| formula | symmetry | functional | shear modulus G [GPa] | Young's modulus E [GPa] |
|---|---|---|---|---|
| Li$_{12}$Zn$_{7}$CrSi$_{4}$O$_{24}$ | Pm, #6 | DFT-r2SCAN | 43 | 112 |